DFT results

hexagonal Zn4PdHf (P6/mmm), substitutional lithium impurity at the zinc site (Li_{Zn}), site fraction 1/24 by HSE06 -> density of states within about 0.4 eV of the Fermi level 0.248 states/eV per atom